{"compound": "gas-phase ligand exchange Ni(CH2CHCH2)Cp + AlI3 → NiCpI + Al(CH2CHCH2)I2", "method": "ωB97X-D3(BJ)", "reaction entropy at 298 K and 1 bar [J/(mol K)]": 34.9, "zero-point contribution to the reaction enthalpy [kJ/mol]": -3.2}
{"compound": "H-terminated 4H-SiC(0001) (one H per surface Si atom)", "system": "gain peak (mostly the antisymmetric C-H stretch of CH3 bonded to Si) in the infrared difference spectrum (after less before, reacting groups only, field normal to the surface, 20 cm-1 line width) of the step Si-H* + SiMe3(NMe2) → Si-SiMe3* + HNMe2, 1.0 nm² supercell", "method": "r2SCAN+rVV10", "remark": "the product may have lower forms", "harmonic wavenumber [cm-1]": 3097}
{"compound": "a-InGaZnO4 cooled at a rate of 270 × 10¹² K/s", "system": "In atom (bonded to 5 O; to 4 O without the defect; 2.85 Å from the defect) at interstitial H (charge -1; as a hydroxyl; nearest metals Ga at 2.4 Å, In at 2.5 Å, Zn at 2.5 Å, In at 2.8 Å and In at 2.8 Å)", "method": "HSE06 on r2SCAN geometries", "remark": "such values missed their lab check, which had only other elements; a learned potential made the glass; metals trap two of the electrons, and in HSE06 such forms are almost never as stable as charge +1; includes a lasting rearrangement of the glass", "quadrupole coupling C_Q of ¹¹⁵In [MHz]": -104}
{"compound": "rhombohedral lithium metaniobate", "space_group": "No. 161", "system": "Al interstitial", "method": "HSE06 hybrid DFT", "remark": "a lower state may be missing; the host's gap is unsure; the guest may have taken a host atom's site; this method missed its lab check", "transition level above valence band (+3/+2) [eV]": 4.41, "transition level below conduction band (+3/+2) [eV]": 0.82, "transition level above valence band (+2/+1) [eV]": 4.99, "transition level below conduction band (+2/+1) [eV]": 0.24}
{"compound": "B-niobia", "space_group": "No. 15", "system": "F replacing O, 8f Wyckoff site, 2 Nb neighbours, mean distance 1.94 Å", "method": "r2SCAN with HSE06 band edges + a polaron self-interaction correction", "remark": "such peaks were too low in GaN; this method missed its lab check on levels", "emission peak if radiative (hole capture at charge 0) [eV]": 3.03}
{"compound": "hydroxylated (-111) face of monoclinic-phase HfO2 bearing 2.3 terminal and 2.3 bridging OH groups per square nanometer", "system": "adsorbed product of the step O-H* + MoOCl4 → O-MoOCl3* + HCl, θ = 0.76 nm⁻²", "method": "r2SCAN on r2SCAN+rVV10 geometries", "remark": "the product may have lower forms", "shift of the vacuum level by the adsorbate (relative to the adsorbate-free surface) [eV]": 0.67}
{"compound": "elementary step *EtCp + *O → *cyclo[C(CH2CH3)CCHCHCH] + *OH over Ru(10-15)", "method": "optB88-vdW//rev-vdW-DF2", "remark": "not checked against measurements", "reaction energy (each species adsorbed separately) [eV]": 0.27}
{"compound": "gaseous HfCp(OMe)2", "system": "name: (cyclopentadienyl)dimethoxohafnium", "method": "B2GP-PLYP-D3(BJ)//ωB97X-D3(BJ)", "remark": "not checked against measurements; more diffuse functions might bind the anion more; the ion is at best metastable", "adiabatic electron affinity [eV]": 0.11, "anion vertical detachment energy [eV]": 0.16}
{"compound": "layered hexagonal ZnO constrained to remain unbuckled with Mg/(total cations) = 25% and the dopants filling entire cation rows along the c direction", "system": "Zn36Mg12O48 supercell, zero stress", "method": "r2SCAN+rVV10", "volume per cation site [Å³]": 22.25, "c/a ratio": 1.263}
{"compound": "gaseous CH3CH2CH2CH2CH2CH2CH2CH2", "method": "ωB97M-V//ωB97X-D3(BJ)", "remark": "not checked against measurements", "adiabatic ionization energy (the cation is rearranged) [eV]": 6.72}
{"compound": "O vacancy with added NH near the interface of amorphous HfO2 on amorphous In2O3", "system": "5.4 Å into the a-HfO2 from interface 1", "method": "HSE06 hybrid DFT", "remark": "one site in one model", "net spin moment (charge state +1) [μB]": 1, "largest Hirshfeld spin of one atom, on N (charge state +1) [μB]": 0.73}
{"compound": "gaseous Fe(CO)(NO)", "system": "name: carbonyl(nitrosyl)iron", "method": "ωB97M-V//ωB97X-D3(BJ)", "remark": "not checked against measurements; spin-contaminated; a ground state's spin is unsure", "adiabatic ionization energy [eV]": 7.12}
{"compound": "amorphous InGaO_x (In/Ga = 3/1)", "system": "O atom (of a hydroxyl; neighbours In at 2.19 Å (which has 6 O), In at 2.29 Å (6 O), In at 2.33 Å (6 O); H at 0.992 Å; 0.99 Å from the defect) at interstitial H (charge +1; as a hydroxyl; nearest metals In at 2.7 Å, In at 2.8 Å, In at 2.8 Å, In at 3.0 Å and In at 3.0 Å)", "method": "HSE06 on r2SCAN geometries", "remark": "such values missed their lab check; a learned potential made the glass; includes a lasting rearrangement of the glass", "quadrupole coupling C_Q of ¹⁷O [MHz]": -4.79, "field-gradient asymmetry η": 0.10}
{"compound": "the aqueous cleavage of the Si-Si bond of SiH2(SiH3)-SiH3 (a cluster model of silicon) by F⁻", "system": "3 further explicit waters, etchant at 1 mol/L, associative path", "method": "r2SCAN-D4/SMD//B3LYP-D4", "remark": "this method missed its lab check; no saddle was found, so a constrained structure stands in for it", "Gibbs energy of the second transition state relative to the separated reactants (Si-Si breaks, 25 °C) [kJ/mol]": 103.8}
{"compound": "SiH2N(CH3)2 dissociation into N(CH3)2 and SiH2 on the Ni-terminated (100) surface of δ-Ni2Si (lattice axes b < a < c)", "method": "harmonic transition-state theory on optB88-vdW//rev-vdW-DF2", "remark": "the same calculation in rev-vdW-DF2 missed its lab check on barriers", "log10 of the forward rate constant in s⁻¹ (200 °C)": -0.2, "log10 of the forward rate constant in s⁻¹ (300 °C)": 2.0, "log10 of the forward rate constant in s⁻¹ (400 °C)": 3.6, "log10 of the backward rate constant in s⁻¹ (300 °C, per site at unit coverages)": 7.0}
{"compound": "OH-terminated amorphous SiO2 (4.1 OH nm⁻²)", "system": "reaction [C2H2N3]* + Mo(CO)6 → [C2H2N3]Mo(CO)5* + CO at a full inhibitor layer of 1,2,4-triazole (bound by triazole + OH* → C2H2N3* + H2O; 3.4 per nm²), 10 Pa gas pressure, 1.45 nm² cell", "method": "transition-state theory on rev-vdW-DF2//r2SCAN+rVV10", "remark": "not checked against measurements; an unconfirmed saddle; one patch of a glass that a learned potential made; the slab has a lower form; with estimated vibrations", "Arrhenius activation energy of the reaction from the adsorbed state (250 °C) [eV]": 1.36, "log10 of the rate constant of the reaction from the adsorbed state in s⁻¹ (250 °C)": -0.1, "log10 of the reverse rate constant in s⁻¹ (250 °C)": 4.7, "log10 of the reaction probability per collision (250 °C)": -12.9}